First-principles data

Ba2ZnUO6 (Fm-3m) by r²SCAN => volume per atom 14.8 A^3/atom
KN3 (P4/mmm) by r2SCAN+rVV10 => heat of formation -0.21 eV per atom [expt.: KN3 (I4/mcm): formation enthalpy = -1.4 kJ/mol (298 K)]
orthorhombic Ni1 P2 Rb2 (Cmcm, #63) by r2SCAN+rVV10 => mass per unit volume 3.70 g/cc, decomposition energy (negative if stable) -53 meV atom⁻¹, cohesive energy of the solid 3.30 eV per atom
hexagonal Cr2 Mn1 Sb3 (P63/mcm, #193) by r²SCAN => K0 68 GPa